{"compound": "trigonal Ge3Si", "space_group": "P-3m1", "system": "+0.8% uniaxial strain along [0001]", "method": "PET-OMAD-S (machine-learned potential)", "lowest optical phonon at the zone centre (negative if imaginary) [cm⁻¹]": 51.33}
{"compound": "trigonal Al5InAs6", "space_group": "P3m1", "system": "+2.4% shear strain between [1-100] and [11-20]", "method": "PBEsol", "lowest optical phonon at the zone centre (negative if imaginary) [cm⁻¹]": 34.88}
{"compound": "KYF2I2", "space_group": "R3m", "method": "SevenNet-l3i5+D3(BJ) (machine-learned potential)", "lowest optical phonon at the zone centre (negative if imaginary) [cm⁻¹]": 35.58}
{"compound": "Ti2CN", "space_group": "P4/mmm", "method": "PBEsol", "lowest optical phonon at the zone centre (negative if imaginary) [cm⁻¹]": 296.9}